DFT results

vdW-DF-cx run on RuCoIr2Si8 (space group P2/m, monoclinic), -1.5% [010] uniaxial strain finished: average DOS within approximately ±0.4 eV of the Fermi level = 0.429 states/eV per atom
GGA-PBEsol run on Ta2Se5 (space group Pmm2, orthorhombic) finished: average DOS within approximately ±0.4 eV of the Fermi level = 0.427 states/eV per atom
GGA-PBE run on MnP-type nickel monosilicide (space group Pnma, orthorhombic) finished: average DOS within approximately ±0.4 eV of the Fermi level = 0.292 states/eV per atom
DFT-LDA run on RuCo5 (space group P-3m1, trigonal) finished: average DOS within approximately ±0.4 eV of the Fermi level = 1.143 states/eV per atom, spin polarisation of the electronic states near the Fermi level = -31.14 %, largest single-site spin moment (m_max) = 1.582 Bohr magnetons